According to optB88-vdW//rev-vdW-DF2, the reaction Cu(iPr-amd)* → Cu* + iPr-amd* on Al-terminated θ-CuAl2(001) precovered with 21.9 Cu per nm² (1.83 nm² cell, iPr-amd: N,N'-diisopropylacetamidinate) (remark: the same calculation in rev-vdW-DF2 missed its lab check on clean surfaces' barriers; the saddle has no imaginary mode on a rigid slab; the surface itself rearranges; counts from the reactant's rearranged layer; the layer is metastable) has a transition-state energy referenced to the vapor-phase reactant of -4.36 eV and an ETS(covered) − ETS(clean), both relative to the gas phase of -0.50 eV.
According to RPBE//rev-vdW-DF2, SiBr(CH3)3(ads) → SiBr(CH3)2(ads) + CH3(ads) on Mo(110) (remark: the path may rise further; only an estimate, as no saddle converged; further bonds break past the saddle; the top lies below the separated reactants or products) has a transition-state energy referenced to the vapor-phase reactant of 0.79 eV.
At the optB88-vdW//rev-vdW-DF2 level, HCl* → Cl* + H* on Si-terminated tetragonal MoSi2(112) with 9.7 preadsorbed F atoms per nm² (slab area 1.24 × 10⁻¹⁴ cm² per cell) (remark: the same calculation in rev-vdW-DF2 missed its lab check on clean surfaces' barriers; the surface itself rearranges; may include a further rebuilding of the surface; any barrier to entering the layer is left out) shows a transition-state energy referenced to the vapor-phase reactant of 0.28 eV.
At the optB88-vdW//rev-vdW-DF2 level, the elementary step Rh(CH2CHCH2)3* → Rh(CH2CHCH2)2* + CH2CHCH2* on Rh(111) at an H precoverage of 5.1 nm⁻² (slab area 1.57 × 10⁻¹⁴ cm² per cell) (remark: the same calculation in rev-vdW-DF2 missed its lab check on clean surfaces' barriers; any barrier to entering the layer is left out; only an estimate, as no saddle converged) shows a transition-state energy referenced to the vapor-phase reactant of -1.00 eV.
At the optB88-vdW//rev-vdW-DF2 level, the reaction Ru(dmbd)(CO)3* → Ru(CH3C(CH)C(CH2)CH3)(CO)3* + H* on Ru(0001) precovered with 0.6 dmbd per nm² (1.59 nm² cell, dmbd: 2,3-dimethylbutadiene) (remark: the same calculation in rev-vdW-DF2 missed its lab check on clean surfaces' barriers; DFT didn't follow the whole path) shows a transition-state energy referenced to the vapor-phase reactant of -3.51 eV and an ETS(covered) − ETS(clean), both relative to the gas phase of -0.29 eV.
According to optB88-vdW//rev-vdW-DF2, scission of AlH2Br* into AlHBr* and H* on γ-TiAl(110) terminated by Al (remark: the same calculation in rev-vdW-DF2 missed its lab check) has a transition-state energy referenced to the vapor-phase reactant of -1.94 eV.
According to RPBE//rev-vdW-DF2, the reaction Al(dmap)(CH3)2* → Al(dmap)(CH3)* + CH3* on Al/Ni-terminated NiAl(110) (dmap: 1-dimethylamino-2-propoxide) has a transition-state energy referenced to the vapor-phase reactant of 0.56 eV.
At the RPBE//rev-vdW-DF2 level, the reaction CH3F* → CH3* + F* on Ru/Si-terminated CsCl-type RuSi(110) shows a transition-state energy referenced to the vapor-phase reactant of 1.23 eV.
According to rev-vdW-DF2, the reaction CH3OH* → CH2OH* + H* on Ir(111) precovered with 3.9 F per nm² (1.03 nm² cell) (remark: this method missed its lab check on clean surfaces' barriers; any barrier to entering the layer is left out) has a transition-state energy referenced to the vapor-phase reactant of -0.75 eV.
According to rev-vdW-DF2, the surface reaction Co(CH2CHCH2)(CO)3(ads) → Co(CH2CHCH)(CO)3(ads) + H(ads) on Co/Si-terminated CoSi(100) with 14.1 Si adatoms per nm² (slab area 1.56 × 10⁻¹⁴ cm² per cell) (remark: this method missed its lab check on clean surfaces' barriers; the surface itself rearranges) has a transition-state energy referenced to the vapor-phase reactant of 0.14 eV.
At the r2SCAN+rVV10//rev-vdW-DF2 level, the reaction RuO4* → RuO3* + O* on Al-terminated RuAl(100) precovered with 2.8 CH3 per nm² (slab area 1.07 × 10⁻¹⁴ cm² per cell) (remark: the same calculation in rev-vdW-DF2 missed its lab check on clean surfaces' barriers; the barrier may be too high, as the path starts above the reactants' lowest state) shows a transition-state energy referenced to the vapor-phase reactant of -7.32 eV and an ETS(covered) − ETS(clean), both relative to the gas phase of 0.19 eV.
At the optB88-vdW//rev-vdW-DF2 level, the reaction Al(acac)(CH3)2* → Al(acac)(CH3)* + CH3* on Al/Ir-terminated IrAl(110) (acac: acetylacetonate) (remark: the same calculation in rev-vdW-DF2 missed its lab check) shows a transition-state energy referenced to the vapor-phase reactant of -1.50 eV.
At the rev-vdW-DF2 level, the reaction Si3H8* → SiH3SiHSiH3* + H* on Ni/Si-terminated NiSi(010) (axes b < a < c) (remark: this method missed its lab check; further bonds break past the saddle) shows a transition-state energy referenced to the vapor-phase reactant of -1.49 eV.
According to RPBE//rev-vdW-DF2, the reaction SiH2(CH3)2* → SiH2CH3* + CH3* on Cu(111) (remark: only an estimate, as no saddle converged) has a transition-state energy referenced to the vapor-phase reactant of 1.55 eV.
At the RPBE//rev-vdW-DF2 level, Al(C2H5)2I* → Al(C2H5)I* + C2H5* on Al/Sc-terminated Al3Sc(111) shows a transition-state energy referenced to the vapor-phase reactant of 0.05 eV.
At the rev-vdW-DF2 level, SiI3N(C(CH3)(NCH3))(CH3)* → Me-amd* + SiI3* on Si-terminated IrSi(011) (b < a < c) (Me-amd: N,N'-dimethylacetamidinate) (remark: this method missed its lab check; the path may rise further; a lower path, on which other bonds change too, may exist; only an estimate, as no saddle converged; further bonds break past the saddle) shows a transition-state energy referenced to the vapor-phase reactant of -0.94 eV.
According to RPBE//rev-vdW-DF2, dissociation of adsorbed SiCl3N(CH3)2 into SiCl2N(CH3)2* and Cl* on Si-terminated Mo3Si(110) has a transition-state energy referenced to the vapor-phase reactant of 1.16 eV.
At the r2SCAN+rVV10//rev-vdW-DF2 level, Al(CH2CHCH2)(CH3)2* → Al(CH2CHCH2)(CH3)* + CH3* on Al/Co-terminated CoAl(110) (remark: the same calculation in rev-vdW-DF2 missed its lab check; the path may not begin at the reactant's pose; the slab's lower magnetic state isn't used) shows a transition-state energy referenced to the vapor-phase reactant of -2.73 eV.
According to RPBE//rev-vdW-DF2, the reaction Hacac* → acac* + H* on Si-terminated CoSi2(111) (Hacac: acetylacetone (enol), acac: acetylacetonate) has a transition-state energy referenced to the vapor-phase reactant of 0.75 eV.
According to r2SCAN+rVV10//rev-vdW-DF2, dissociation of adsorbed Si2H6 into SiH3SiH2* and H* on Si-terminated TaSi2(10-12) (remark: the same calculation in rev-vdW-DF2 missed its lab check; it probably has a faster way to split; the saddle is mainly another motion than the bond's breaking; further bonds break past the saddle) has a transition-state energy referenced to the vapor-phase reactant of -1.38 eV.
At the rev-vdW-DF2 level, the reaction SiBr2I2* → SiBrI2* + Br* on Si-terminated TiSi(210) (axes b < c < a) (remark: this method missed its lab check; an earlier saddle may be higher; it probably has a faster way to split; the saddle is mainly another motion than the bond's breaking) shows a transition-state energy referenced to the vapor-phase reactant of -2.09 eV.
According to RPBE//rev-vdW-DF2, Zn(C2H5)Cl(ads) → ZnCl(ads) + C2H5(ads) on Co(0001) (remark: only an estimate, as no saddle converged; a reactant or product has no intact minimum) has a transition-state energy referenced to the vapor-phase reactant of 0.32 eV.
At the optB88-vdW//rev-vdW-DF2 level, the cleavage of adsorbed CH2NH into adsorbed CHNH and one H adatom on the Si-terminated (021) face of TiSi2 in the C49 structure (lattice constants ordered a < c < b) (remark: the same calculation in rev-vdW-DF2 missed its lab check) shows a transition-state energy referenced to the vapor-phase reactant of -1.02 eV.
According to RPBE//rev-vdW-DF2, Zn(C2H5)Cl(ads) → ZnCl(ads) + C2H5(ads) on Ni(111) (remark: only an estimate, as no saddle converged; a reactant or product has no intact minimum) has a transition-state energy referenced to the vapor-phase reactant of 0.22 eV.